With GGA-PBEsol, we obtain for diffusion of the Cu self-interstitial along the coincidence interface of Al-terminated θ-CuAl2(001) with Ta-terminated WC-type TaN(0001) (near-coincidence 3:15 cell, rotated through 15°, TaN layer under 0.1% and -3.7% in-plane strain) (remark: the same calculation in r2SCAN missed its lab check; an idealized interface; a path might leave an antisite behind; may depend on the cell's width) a migration barrier Em, [010] direction of 0.96 eV, a migration barrier Em, [-100] direction of 0.96 eV, a lowest-direction migration energy relative to bulk of 0.29 eV and a migration barrier in the easiest direction minus the bulk's, plus the segregation energy of -1.19 eV.
Calculations on C interstitial migration in corundum (Al2O3) (path: the lowest for long-range travel, charge +4) with HSE06 hybrid DFT (remark: depends on the cell's size; not checked against measurements) yield an activation energy for migration of 3.72 eV.
Calculations on diffusion of the interstitial B along the coincidence interface of tetragonal MoSi2(110) with N-terminated TiN(111) (near-coincidence 4:9 cell, rotated through 0.1°, TiN layer under 0.9% and 0.6% in-plane strain) with r2SCAN meta-GGA (remark: this method missed its lab check; an idealized interface; some host atoms leave their sites in the lowest form) yield a migration barrier Em, [-111] direction of 2.46 eV, an in-plane diffusion barrier ⊥ [-111] of 2.46 eV, a lowest-direction migration energy relative to bulk of 0.31 eV and a migration barrier in the easiest direction minus the bulk's, plus the segregation energy of -2.29 eV.
Calculations on Ti migration by the vacancy mechanism in IrO2 (P42/mnm) (on Ir's site, paired with a vacancy of Ir) with PBEsol on r2SCAN geometries (remark: not checked against measurements; a lower path may be missing; activation energies built on it missed their lab check) yield an activation energy for migration in the [001] direction of 4.88 eV, an upper bound on the 3D migration barrier of 4.88 eV and a highest transition-state energy among the impurity hops, referenced to the ground-state impurity–vacancy complex of 2.48 eV.